Simulation summary

tin niobate (SnNb₂O₆) [C2/c], (001) biaxial strain, ε = +4.5%
functional: DFT-HSE06
computed Eg (direct): 2.871 eV

Sc₅GaN₆ (scandium gallium nitride) [P4/mmm], in the Sc₅InN₆ lattice
functional: DFT (LDA)
remark: doubtful: the gap is so narrow that the bands may be crossed or inverted
computed Eg (direct): 0.078 eV

CaGe2O5 [P-1]
functional: LC-ωPBE
computed Eg (direct): 10.37 eV

Ga₄PAsSb₂ [Amm2], under an applied pressure of 1 GPa
functional: B3PW91
computed Eg (direct): 1.098 eV

MgAgAlSe₃ (magnesium silver aluminum selenide) [Cm], under uniaxial strain of -3% in the [010] direction
functional: GW (G0W0@HSE06)
computed Eg (direct): 2.462 eV

rocksaline MoMgN₂, (0001) biaxial strain, ε = -1.5%
functional: PBE0@PBE
computed Eg (direct): 3.122 eV

Ba₂LaBiO₆ (barium lanthanum bismuth oxide) [R3̄]
functional: TM
computed Eg (direct): 2.447 eV
measured: Ba2LaBiO6 (monoclinic double perovskite, C2/m): optical gap = 1.77 eV (powder, diffuse reflectance)

Sn₂ZrS₂Se₄ [Cm], under an applied pressure of 4 GPa
functional: HSE06+D3
computed Eg (direct): 1.301 eV